one V adatom on freestanding monolayer h-BN with a ring vacancy of six atoms whose 6 edge atoms each bear one H, at the energy maximum along the penetration reaction coordinate by r2SCAN+rVV10 -> normal distance to the central plane of the 2D layer 0.47 Å, net atomic charge of V from Bader analysis 0.51 e, Hirshfeld atomic spin moment, V 3.93 Bohr magnetons, total magnetisation 5 Bohr magnetons, shortest V–H distance d_min 1.90 Å, shortest V–B distance d_min 2.33 Å
bcc Mo Σ13 (510)[001] symmetric tilt grain boundary containing H, most stable solute configuration, Γ = 1/0.76 atoms/nm² by r2SCAN meta-GGA -> nearest Mo neighbour distance from the H solute 1.94 Å, atoms-in-molecules (AIM) charge of the H solute atom -0.46 e, hydrogen solute atomic volume from Voronoi analysis 11.0 Å³
the gas-phase dissociative electron attachment e⁻ + PtOF2 → PtOF + F⁻ by PBE0-D3(BJ)//ωB97X-D3(BJ) (remark: not checked against measurements; a ground state's spin is unsure) -> thermodynamic energy threshold E_thr at 0 K -0.62 eV
tungstenite (WS2) (P63/mmc, #194), Bi at the S position (Bi_S), Δμ_i = 0 for all elements, relative to the elemental phases by r2SCAN+rVV10 with HSE06 band edges (remark: not converged with the cell's size; not checked against measurements) -> defect formation enthalpy with the Fermi energy at midgap 2.75 eV, equilibrium charge state for a mid-gap Fermi level -1 e
H-atom loss on electron ionization of gaseous Zr(O)H (products: ZrO⁺ + H + 2 e⁻) by r2SCAN-D4//ωB97X-D3(BJ) (remark: not checked against measurements) -> thermodynamic energy threshold E_thr at 0 K 9.58 eV
β-Ga2O3 (C2/m), C on O's site next to N on O's site, charge -1, on the O site with 3 Ga at 1.84 to 1.94 Å, atom: Ga with 1 C at 1.97 Å and 5 O at 1.97 to 2.25 Å, 2.0 Å from the defect by r2SCAN ΔSCF (remark: such values missed their lab check, which had only other elements) -> Ga 2p XPS chemical shift vs. the equivalent site in the defect-free crystal -0.88 eV, Ga 2p core-level binding energy shift relative to the average over Ga sites in the perfect crystal -0.93 eV, initial-state term of ΔE_B(Ga 2p) (defective minus perfect crystal, same site) -0.59 eV, final-state contribution to the Ga 2p core-level shift relative to the same site in the perfect crystal -0.29 eV
Ti in place of one Al atom 4.2 Å below the Al/Ni-terminated NiAl(110) surface by BEEF-vdW on rescaled rev-vdW-DF2 geometries (remark: the same calculation in rev-vdW-DF2 missed its lab check on pure metals) -> substitutional energy of Ti at the Al site (μ_Ti and μ_Al from the pure solids) 0.48 eV
baddeleyite-type HfO2, Ti–H defect pair (Ti_Hf–H_i), ground-state configuration in each charge state by HSE06 hybrid DFT (remark: the pair may not be bound; the supercell may bias an open shell's anisotropy; not checked against measurements) -> shift of the defect formation energy on -1.5% hydrostatic volume change, q = -2, Fermi level pinned at the valence band maximum 63 meV, shift of the defect formation energy on +1.5% hydrostatic volume change, q = -2, Fermi level pinned at the valence band maximum -23 meV, change in defect formation energy at +2% biaxial strain in the (001) plane for charge state -2, with the Fermi level at the VBM -164 meV, ΔE_f (q = -2, E_F = E_VBM) at -1% strain under uniaxial stress along [100] 107 meV, ΔE_f (q = -2, E_F = E_VBM) at +1% strain under uniaxial stress along [100] -100 meV
amorphous indium zinc oxide with an atomic In:Zn ratio of 1:5, Zn atom (neighbours O at 1.88, 1.93 and 1.95 Å; H at 1.74 Å; nearest metal Zn at 2.92 Å; 1.74 Å from the defect) at interstitial H (charge 0; as H on metal; nearest metals Zn at 1.7 Å, Zn at 1.7 Å, Zn at 2.4 Å, Zn at 2.5 Å and Zn at 2.9 Å) by r2SCAN meta-GGA (remark: a learned potential made the glass; the structure isn't a minimum in HSE06; this form is never the stable one in HSE06) -> s-channel spin population in the atom's projector augmented-wave sphere -0.007 electrons, p-orbital spin population in the atom's PAW sphere 0.014 electrons, d spin density integrated over the atom's PAW sphere 0.047 electrons
AlH2F(ads) → AlHF(ads) + H(ads) on the Ru(0001) surface by r2SCAN+rVV10//rev-vdW-DF2 (remark: this method puts whole depositions too far uphill) -> energy of reaction with all species adsorbed separately -0.02 eV
Zn/Ge co-substituted wurtzite GaN with cation-site fractions of 16.7% Zn and 16.7% Ge, zero external stress, random alloy modelled by one Ga32Zn8Ge8N48 SQS by DFT-LDA (remark: the same calculation in r2SCAN+rVV10 missed its lab check) -> basal-plane high-frequency permittivity ε_∞,11, 3 ∥ c 5.99, ε_∞,∥ 6.20
Be/Ge co-substituted wurtzite AlN with cation-site fractions of 8.33% Be and 8.33% Ge, zero external stress, random alloy modelled by one Al40Be4Ge4N48 SQS by DFT (PBEsol) (remark: the same calculation in r2SCAN+rVV10 missed its lab check) -> k_t² 6.5 %
CN on S's site in free-standing monolayer 2H-MoS2 by r2SCAN+rVV10 (remark: such values missed their lab check) -> (+/0) donor level above the valence band 0.63 eV, (+/0) donor level below the conduction band 1.13 eV, vacuum-referenced (+1/0) charge transition level -5.53 eV, (0/-) acceptor level above the valence band 1.58 eV, (0/-) acceptor level below the conduction band 0.19 eV, vacuum-referenced (0/-1) charge transition level -4.58 eV
Ti3O5 (C2/m) by rev-vdW-DF2 (remark: not checked against measurements) -> enthalpy of formation at 298 K from solid Ti and O2 gas at 1 bar (harmonic approximation) -3.124 eV per atom
bare TiN(111), ending in Ti, surface Ti atom (bonded to 6 N; 2.3 Å below the surface's top heavy atom; one of 12 alike) by RPBE ΔSCF on r2SCAN+rVV10 geometries (remark: its lab check passed, but had no case like this; its calibration, in a metal, may not carry over) -> titanium 2p3/2 electron binding energy below the Fermi level after calibration against a single experimental peak 454.69 eV
gas-phase dissociative electron attachment e⁻ + PH2(NMe2) → PH2⁻ + NMe2 by PBE0-D3(BJ)//ωB97X-D3(BJ) (remark: not checked against measurements) -> thermodynamic energy threshold E_thr at 0 K 1.52 eV
Sc/F co-substituted rutile TiO2 (1 Ti-site Sc and 1 O-site F per 8 f.u.), minimum-energy arrangement among those tried, cell and ions relaxed to zero stress, Imm2 by HSE06 on r2SCAN+rVV10 geometries (remark: not checked against measurements) -> theoretical band gap 3.6 eV
orthorhombic (Pca2_1) Hf0.5Zr0.5O2(001) ferroelectric capacitor with Mo(110) electrodes at zero bias, 8 cation planes thick, ordered alloy, bcc Mo strained to fit the film, abrupt single-domain model, polarization counted from cubic fluorite, polarized from bottom to top, with one O vacancy between cation planes 7 and 8 from the bottom, on a site that is fourfold in the bulk, one per 79 Å², neutral cell, planes counted from the interface that the polarization points away from by r2SCAN+rVV10 (remark: not checked against measurements) -> layer-resolved density of states at E_F for cation layer 1 0.096 per eV per cation, layer-resolved density of states at E_F for cation layer 2 0.0057 per eV per cation, layer-resolved density of states at E_F for cation layer 3 0.00031 per eV per cation, layer-resolved density of states at E_F for cation layer 4 2.8e-05 per eV per cation, layer-resolved density of states at E_F for cation layer 5 8.9e-05 per eV per cation, layer-resolved density of states at E_F for cation layer 6 0.0011 per eV per cation
(100) face of bare copper, ordered monolayer of the phosphonic acid C12H11O3P (R-PO(OH)2 → RPO3H* + ½ H2, R = biphenyl-4-yl), Γ = 3.94 molecules nm⁻², 2/cell by rev-vdW-DF2 -> average number of bonds to the surface 3 per molecule, mean bond length between adsorbate O and surface Cu 2.13 Å
gaseous AlMe2Cl, name: chlorodimethylaluminium (DMAC) by ωB97M-V//ωB97X-D3(BJ) -> vertical ionization energy 10.16 eV, adiabatic ionization potential 9.51 eV
ScRh3 (Pm-3m) by PBEsol + Boltzmann transport with electron-phonon scattering (remark: the same calculation in r2SCAN missed its lab check) -> intrinsic (phonon-limited) resistivity ρ at 295 K 13.8 μΩ·cm, carrier mean free path of the electrons at 295 K, as the ρλ product over the electron-phonon resistivity 5.13 nm
CoSi2 (Fm-3m, #225), randomly distributed substitutional P on Si sites, 18% of Si sites, equivalent to 12.1 per 100 total lattice sites, no thermal vibrations, isotropic average by r2SCAN + Kubo-Greenwood on PBEsol geometries (remark: not checked against measurements; the extrapolation to zero broadening is over 20% unsure) -> residual (zero-temperature) resistivity 9.4 μΩ·cm, residual electrical resistivity normalized by defect concentration 0.78 μΩ cm per % of sites
zincblende SiGe, Mn at the Si position (Mn_Si), ordered-alloy cell, N↑ − N↓ equivalent to 2 μB with defect charge +1 and 3 μB with defect charge 0 by r2SCAN meta-GGA (remark: may be a broken-symmetry spin state; one charge would lose its carrier to a band) -> ΔQ (+1/0) 0.55 amu^½ Å, largest shift in atomic position between the relaxed +1 and 0 charge states 0.02 Å
Al(hfac)I2 adsorbed on Al-terminated θ-CuAl2(001), hfac: hexafluoroacetylacetonate by rev-vdW-DF2 (remark: this method missed its lab check on binding energies; an adsorbate has partly split; some starts fell apart, so it may be short-lived) -> G_ads (harmonic), 10 Pa, 200 °C -1.51 eV, G_ads (harmonic), 10 Pa, 300 °C -1.20 eV, G_ads (harmonic), 10 Pa, 400 °C -0.90 eV
single Hf atom on freestanding 1T-ZrS2 monolayer with one S vacancy in the top S layer by r2SCAN+rVV10 (remark: this method missed its lab check; may not be converged) -> ΔE_TS for atom permeation, referenced to the gas-phase atom -3.83 eV, energy relative to bulk Hf at the transition state for passing through 2.86 eV, saddle-point energy for permeation through the sheet, relative to an adatom on the pristine sheet 1.69 eV
isolated neutral Al–Tc diatomic system, lowest potential curve found, separated-atom asymptote set to zero by scalar-relativistic ωB97M-V (remark: not checked against measurements) -> interaction energy at a separation of 0.5 Å 1079.9 eV, interaction energy at a separation of 0.6 Å 607.3 eV, interaction energy at a separation of 0.7 Å 370.8 eV, interaction energy at a separation of 0.8 Å 236.8 eV, interaction energy at a separation of 0.9 Å 152.7 eV, interaction energy at a separation of 1 Å 97.76 eV
GaN, Li at the Ga position (Li_Ga), charge 0, spin 1, about Cs symmetry, nucleus: Ga with 4 N at 1.92 to 1.94 Å, 1.94 Å from the atom with the most spin, mean of 3 alike by r2SCAN on HSE06 geometries (remark: the isotropic part lacks core polarization; in a test radical the isotropic part was over 25% off the all-electron value) -> ⁶⁹Ga isotropic hyperfine coupling -50.4 MHz, Ga-69 dipolar hyperfine constant A_dip (A∥ = A_iso + 2A_dip) 0.81 MHz
Co_5 cluster on a 1T-HfS2 monolayer, prior to any reaction with the substrate by rev-vdW-DF2 (remark: the same calculation in r2SCAN+rVV10 missed its lab check; rests on an intact structure that is metastable against reacting with the surface; the program warned about an electronic state; the flat form isn't level) -> energy of the heaped or upright form less the flat-lying form 1.32 eV
amorphous indium zinc oxide with an atomic In:Zn ratio of 5:1, O atom (bonded to 4 In; 3.28 Å from the defect) at interstitial H (charge +1; as a hydroxyl; nearest metals In at 2.6 Å, In at 2.7 Å, In at 2.7 Å, In at 2.8 Å and In at 3.0 Å) by r2SCAN meta-GGA (remark: such values missed their lab check; a learned potential made the glass) -> ¹⁷O quadrupole coupling constant (C_Q) 1.56 MHz, EFG tensor asymmetry 0.45
gas-phase dissociative electron attachment e⁻ + GaPhCl2 → GaPhCl + Cl⁻ by r2SCAN-D4//ωB97X-D3(BJ) (remark: not checked against measurements) -> thermodynamic energy threshold E_thr at 0 K 0.80 eV
isolated neutral Al–Pt diatomic system, lowest potential curve found, separated-atom asymptote set to zero by scalar-relativistic LDA (remark: not checked against measurements) -> interaction energy at a separation of 0.25 Å 9494.5 eV, interaction energy at a separation of 0.3 Å 6069.1 eV, interaction energy at a separation of 0.35 Å 4077.9 eV, interaction energy at a separation of 0.4 Å 2842.5 eV, interaction energy at a separation of 0.45 Å 2024.3 eV, interaction energy at a separation of 0.5 Å 1464.6 eV
isolated neutral Kr–Te diatomic system, lowest potential curve found, separated-atom asymptote set to zero by scalar-relativistic MP2 (remark: not checked against measurements) -> interaction energy at a separation of 1.5 Å 35.86 eV, interaction energy at a separation of 1.6 Å 24.59 eV, interaction energy at a separation of 1.8 Å 11.50 eV, interaction energy at a separation of 2 Å 5.437 eV, interaction energy at a separation of 2.2 Å 2.731 eV, interaction energy at a separation of 2.4 Å 1.605 eV